Calculated properties

Crystal, Symmetry, Case, Functional, Remark, Result
rutile TiO2, -, "(001) film at +1% biaxial strain, space group P42/mnm, the ideal rutile cell's axes a ≤ b", DFT (LDA), not checked against measurements, cell parameter a 4.597 angstrom; unit-cell edge length b 4.597 angstrom; cell length c 2.901 angstrom; unit-cell volume per formula unit (V/Z) 30.65 Å³
copper, Fm-3m, "suspended (111)-oriented film, 1.45 nm in thickness,, 7-layer slab", RPBE on rescaled r2SCAN geometries, -, N(E_F) 0.333 states/(eV atom)
amorphous SiO2 with 4.1 OH per nm², -, "etch step (*O)2Si(OH)2 + H2O(g) + H2O(g) → (*O)Si(OH)3 + *OH + H2O(g) (H2O breaking the Si-O back bond, with a second H2O as the proton's relay; once the site has reacted with 1 H2O), at the Si that starts bonded to O at 1.62, O at 1.63, O at 1.63 and O at 1.64 Å, whose 1.63 Å bond breaks, 1.45 nm² cell", HSE06-D3(BJ)//r2SCAN+rVV10, "not checked against measurements; one patch of a glass that a learned potential made; one site of one small amorphous model; the surface is metastable, as it has a lower form", "E_coads (both molecules before reaction, negative when bound) -1.35 eV; E_rxn (non-interacting products minus non-interacting reactants) -0.41 eV; ΔE_r for the most favorable site identified (isolated reactants → isolated products) -0.57 eV; reaction energy ΔE_r (free reactants to adsorbed products, desorption excluded) -0.94 eV; energy required to desorb the volatile reaction product 0.54 eV"
4H-carborundum, -, "Mg_C center, 4H, C k site, neutral charge state, off-site Mg (interstitial–vacancy-like), defect concentration 1×10²⁰ cm⁻³", HSE06 (partly with r2SCAN force constants) + T-matrix and Boltzmann transport, "the same calculation in r2SCAN missed its lab check; from a small supercell, whose images affect the defect strongly", lattice thermal conductivity perpendicular to the c axis at room temperature 174 W/m·K; lattice thermal conductivity along the c axis at room temperature 157 W/m·K
C40 moly disilicide, -, Fe_i center, DD-RSH-CAM, a lower state may be missing; a charge may not be stable; this method missed its lab check, most positive stable charge state 0.00 e; lowest thermodynamically stable charge state -1 e
F on P's site in free-standing monolayer phosphorene, -, -, r2SCAN+rVV10, -, favored charge state with the Fermi energy at the gap centre 0.00 e
interstitial H in amorphous In-Ga oxide (In:Ga = 3:1), -, "180-atom sample no. 1, Fermi level at the conduction band minimum, against ½H2", HISS, a learned potential made the glass; not checked against measurements, "site-minimum formation energy, charge +1 -0.97 eV; defect formation energy at the lowest-energy site (q = -1, only the hydride counted for q = -1) 0.26 eV"
reaction CHCHC* → C2H2* + C* on Ni/Si-terminated NiSi(010) (axes b < a < c), -, -, optB88-vdW//rev-vdW-DF2, "the same calculation in rev-vdW-DF2 missed its lab check; the barrier may be too low, as DFT didn't follow the whole path", barrier height from the adsorbed reactant to the transition state 1.33 eV
an O vacancy holding one H in amorphous Ga-Zn oxide (Ga:Zn = 1:5), -, "charge -1, with H bonded to Ga at 1.71 Å, Zn at 1.83 Å, Zn at 2.23 Å, and 2.40 Å from the nearest O", DFT-r2SCAN, a learned potential made the glass; this method's wavenumbers just missed their lab check, largest harmonic wavenumber of the hydrogen vibrations 1330 1/cm; net atomic charge of H from Bader analysis -0.47 e
polar orthorhombic (Pca21) Hf0.5Zr0.5O2 with Ti on 12.5% of the cation sites, -, "(001) film at 0% biaxial strain, one quasi-random Hf14Zr14Ti4O64 cell", DFT (LDA), not checked against measurements, "average clamped static dielectric constant 26.4; static relative permittivity ε_r along the film normal at constant strain 26.9; mean optical dielectric constant 5.63; static dielectric tensor component ε_11 at fixed strain, with 1 along the long axis a 23.1; ε_22(0), electronic plus ionic, at fixed strain 29.2; clamped static relative permittivity along the polar axis c 26.9"
monoclinic (P21/c) ZrO2 with La on 3.12% of the cation sites and Nb on 3.12% of the cation sites, -, "stress-free, one quasi-random Zr30LaNbO64 cell", r2SCAN+rVV10, not checked against measurements, mean optical dielectric constant 4.95
low-density a-InGaZnO4 model with ρ = 5.53 g·cm⁻³, -, "O atom (bonded to 2 Ga and 1 Zn; 3.12 Å from the defect) at an O vacancy (charge 0; the missing O was bonded to 1 In and 2 Ga; nearest metals Ga at 1.6 Å, In at 1.7 Å, Ga at 2.5 Å, Zn at 3.0 Å and Ga at 3.5 Å)", HSE06 on r2SCAN geometries, such values missed their lab check; a learned potential made the glass, ¹⁷O C_Q 5.16 MHz
a parallel bilayer of boron phosphide on WS2 with its upper layer shifted 5/6 of the cell's long diagonal from AbA Ab stacking, -, "sites lettered from the bottom, anions in capitals, strained to a common lattice, AbA Bc is at 1/3", r2SCAN+rVV10, not checked against measurements, "energy relative to AbA Bc stacking 37.90 meV per unit cell; interlayer distance between facing atomic planes 3.661 angstrom; out-of-plane potential difference (top minus bottom, in vacuum) 92.3 mV"
corundum-type gallia, -, Cu_Ga center, DFT-r2SCAN, -, minimum Cu–O interatomic distance in charge state +2 1.90 angstrom; off-center displacement of Cu (charge state +2) 0.17 angstrom; minimum Cu–O interatomic distance in charge state +1 1.91 angstrom; off-center displacement of Cu (charge state +1) 0.12 angstrom; minimum Cu–O interatomic distance in charge state -1 1.96 angstrom; off-center displacement of Cu (charge state -1) 0.04 angstrom
molybdenum, Im-3m, "Y_Mo at the 1/2⟨111⟩ screw dislocation, Burgers vector b = 1/2⟨111⟩, ξ = ⟨111⟩, linear defect density of 1 per 8.1 Å", DFT-PBEsol, -, "nearest-neighbor distance of Y at the dislocation core 2.75 angstrom; Löwdin atomic charge of Y at the dislocation core -0.44 e; distance r from the core center, most stable site 1.5 angstrom; percentage excess in Voronoi volume at its preferred site in the pristine core 3.3 %"
single gas-phase pair of neutral Cu and Tc atoms, -, "lowest-lying state found, unrestricted orbitals", scalar-relativistic Hartree-Fock, unlike r2SCAN's, net number of unpaired spins at a separation of 1.8 Å 6; net number of unpaired spins at a separation of 2 Å 6
the gas-phase dissociative ionization e⁻ + WO2(OH)(OtBu) → WO2(OH) + OtBu⁺ (rearranged) + 2 e⁻, -, -, PBE0-D3(BJ)//ωB97X-D3(BJ), not checked against measurements, 0 K thermochemical limit for the reaction 10.65 eV
amorphous In-Ga-Zn-O (In:Ga:Zn = 2:1:1), -, "O atom (bonded to 2 In and 1 Ga; 2.81 Å from the defect) at interstitial H (charge +1; as a hydroxyl; nearest metals Ga at 2.5 Å, In at 2.6 Å, In at 2.6 Å, Zn at 2.8 Å and In at 2.9 Å)", DFT-r2SCAN, "such values missed their lab check; a learned potential made the glass; the sign means little, as η is near 1", ¹⁷O C_Q 3.23 MHz; quadrupolar asymmetry 0.92
the gas-phase abstraction WOCl4 + CH3 → WOCl3 + CH3Cl, -, -, CCSD(T)//ωB97X-D3(BJ), "the same calculation in ωB97M-V missed its lab check on activation energies; strong spin-orbit coupling is left out; its basis overbinds saddles with such heavy atoms, so the barrier is probably too low", "Δ‡H at 298 K (doublet PES, referenced to separated reactants) 16.2 kJ/mol"
boron monoarsenide, F-43m, "Tl_B at the (111) CTB, rotation-type twin, net charge 0, vs. the equivalent bulk site", PBEsol on rescaled r2SCAN geometries (VASP), not checked against measurements, "segregation energy E_seg (negative if favourable) in locally hexagonal stacking, 1.1 Å from the fault centre on the anion-face side -0.181 eV; segregation energy in a cubic-stacked layer 1.7 Å from the fault centre towards the cation face -0.111 eV"
first transition state in the aqueous cleavage of the Si-O bond of Si(OSiH3)2(OH)-OSiH3 (a cluster model of SiO2) by HF with acetic acid, -, "3 further explicit waters, etchant at 1 mol/L, its parts already together, associative path; at this point: Si-F forms and H transfer", B3LYP-D4/C-PCM, -, r(Si–O_leaving) 1.682 angstrom; imaginary frequency magnitude 130 1/cm; forming Si–F bond distance 2.223 angstrom; angle between the incoming and leaving groups at the reaction center 179 deg
reaction Ru(cymene)(chd)* → Ru(cyclo[C(C(CH3)2)CHCHC(CH3)CHCH])(chd)* + H* on Ru(0001) precovered with 10.1 H per nm², -, "1.59 nm² cell, chd: 1,3-cyclohexadiene, cymene: p-cymene", harmonic transition-state theory on RPBE//rev-vdW-DF2, "the search may have missed a lower arrangement of the layer; may be too fast, as any rise to the separated fragments isn't counted; the reactant is unbound in this method, so this means little", lg(k_fwd/s⁻¹) at 200 °C 8.2; lg(k_fwd/s⁻¹) at 300 °C 9.0; lg(k_fwd/s⁻¹) at 400 °C 9.6
"W2/(OH + H)/Si(100)-(2×1) (one pair on each dimer, all OH on the same side of the row)", -, "lowest-energy motif found, surface reactions not excluded", HSE06+D3(BJ)//r2SCAN+rVV10, "the same calculation in r2SCAN+rVV10 missed its lab check; an atom lies within the surface; it reacts with the surface, and a lower structure may well be missing", cluster binding energy per atom vs. separated adatoms on the surface (positive = bound) 0.67 eV; E_b/n relative to isolated gas-phase atoms (positive = bound) 4.84 eV
GaAs (F-43m) with N on 6.25% of the As sites (1.4×10²¹ cm⁻³), -, "periodic array of neutral dopants, at the undoped r2SCAN lattice, site symmetry -43m", DFT-r2SCAN, not checked against measurements, mean nearest-neighbour distance of nitrogen 2.084 angstrom; N offset from the regular lattice position 0.00 angstrom; mean nearest-neighbour distance at the substitution site in the pristine host 2.454 angstrom
zincblende gallium(III) antimonide, F-43m, "Te_Sb center, charge state +1, free-carrier scattering neglected, defect concentration 1 × 10²⁰ cm⁻³", PBEsol (partly with r2SCAN force constants) + T-matrix and Boltzmann transport, the same calculation in r2SCAN missed its lab check on dopants that give free carriers; the defect's scattering is probably a little low; the host's gap nearly or wholly closes in this functional, phonon thermal conductivity at room temperature with mean free paths limited to 20 nm by boundary scattering 3.89 W/m·K; phonon thermal conductivity at room temperature with mean free paths limited to 100 nm by boundary scattering 8.63 W/m·K; phonon thermal conductivity at room temperature with mean free paths limited to 1000 nm by boundary scattering 17.4 W/m·K
"Mg interstitial in hydrogenated amorphous silicon nitride (a-SiN:H, 20 at.% H)", -, E_F = E_g/2 above the VBM, PBEsol on r2SCAN geometries, not checked against measurements; the glass is a bond-switching model; no lower charge was tried; the guest binds to a flaw of the glass in some cells, stable charge state q 0.00 e
the gas-phase ligand exchange WCl6 + SiH(CH3)3 → WHCl5 + SiCl(CH3)3, -, -, transition-state theory with Eckart tunneling on PW6B95-D3(BJ)//ωB97X-D3(BJ), "not checked against measurements; part of the path wasn't followed, so the barrier may be higher", log₁₀[k_∞(100 °C)/(cm³ molec⁻¹ s⁻¹)] -21.9; log₁₀[k_∞(200 °C)/(cm³ molec⁻¹ s⁻¹)] -20.3; log₁₀[k_∞(300 °C)/(cm³ molec⁻¹ s⁻¹)] -19.2; log₁₀[k_∞(400 °C)/(cm³ molec⁻¹ s⁻¹)] -18.5
amorphous Al2O3 with 7.2 OH/nm², -, "MoCl5 adsorbed on a full inhibitor layer of acetic acid (bound by AcOH + OH* → C2H3O2* + H2O; 5.4 per nm²), 1.11 nm² supercell", r2SCAN+rVV10, not checked against measurements; one patch of a glass that a learned potential made; the reference layer relaxed to a lower form; the slab has a lower form, E_ads of the molecule (negative = bound) -1.28 eV
"freestanding (110)-oriented HfO2 thin film 8 cation layers thick, cut from the ferroelectric orthorhombic Pca2_1 phase", -, "polar c axis, coverage of 3 H2O per 36 Å² on each face", r2SCAN+rVV10, not checked against measurements, mean effective coordination number CN_eff for cation plane 1 from the top surface and its counterpart from the bottom surface 6.7; mean effective coordination number CN_eff for cation plane 2 from the top surface and its counterpart from the bottom surface 6.6; mean effective coordination number CN_eff for cation plane 3 from the top surface and its counterpart from the bottom surface 6.8; mean effective coordination number CN_eff for cation plane 4 from the top surface and its counterpart from the bottom surface 6.8
non-crystalline In-Ga oxide of metal composition In:Ga = 1:1, -, "O atom (bonded to 4 In; 2.51 Å from the defect) at an O vacancy holding one H (charge -1; as H on metal; the missing O was bonded to 4 In; nearest metals In at 2.1 Å, In at 2.3 Å, In at 2.3 Å, In at 2.6 Å and Ga at 3.1 Å)", DFT-r2SCAN, "such values missed their lab check; a learned potential made the glass; it may ionize in a larger cell; metals trap two of the electrons, and in HSE06 such forms are almost never as stable as charge +1", ¹⁷O C_Q -3.09 MHz; quadrupolar asymmetry 0.54
β-Si3N4(0001) surface with 6.0 NH2 and 6.0 NH groups per nm², -, "surface N atom (bonded to 2 H and Si, and to Nb of the adsorbate; donating an H bond to N; 0.1 Å above the adsorbate-free surface's top heavy atom) beside intact adsorbed NbCl5, adsorption density 0.67 nm⁻²", r2SCAN ΔSCF on r2SCAN+rVV10 geometries, "its lab check passed, but had no case like this", "N 1s binding energy (referenced to the vacuum level of the adsorbate-free surface, calibrated to one measured line) 402.71 eV; XPS chemical shift of N 1s from the substrate component 2.29 eV; initial-state contribution to the N 1s core-level shift relative to the substrate peak 1.96 eV; N 1s XPS shift due to final-state effects, measured from the substrate's own peak 0.33 eV"
gas-phase reaction AlH2I → AlHI + H, -, -, a collision-limit estimate on CCSD(T)//PBE0-D3(BJ), not checked against measurements, upper bound on log10(k∞/s⁻¹) at 200 °C -21.3; upper bound on log10(k∞/s⁻¹) at 300 °C -14.7; upper bound on log10(k∞/s⁻¹) at 400 °C -10.0